Compound & Space group & Functional & Result \\
\hline
Ir$_{4}$Si$_{3}$As$_{2}$Te$_{3}$ (001) surface & C2, monoclinic & r²SCAN+rVV10 & specific surface energy 1.6 J m-2 \\
HoErTaB$_{6}$ (10-13) surface & P6mm, hexagonal & r²SCAN+rVV10 & specific surface energy 2.7 J m-2 \\
Tc$_{6}$CoIr$_{3}$ & P2$_{1}$/m, monoclinic & r2SCAN meta-GGA & magnetization M 0.0 Bohr magnetons per atom \\
FeSiB (11-1) surface & C2/m, monoclinic & r2SCAN meta-GGA & specific surface energy 1.8 J m-2 \\
B2 ScCo (110) surface & - & r2SCAN meta-GGA & specific surface energy 2.0 J m-2 \\
TiSi$_{2}$O$_{6}$ & Pbca, orthorhombic & r2SCAN meta-GGA & compression modulus 124 GPa \\
La$_{2}$Gd$_{4}$O$_{9}$ & C2/m, monoclinic & HSE06 hybrid DFT & calculated bandgap 4.9 eV \\
Ir$_{3}$Si$_{2}$ & P-6m2, hexagonal & r2SCAN meta-GGA & volume per atom 15 A^3/atom \\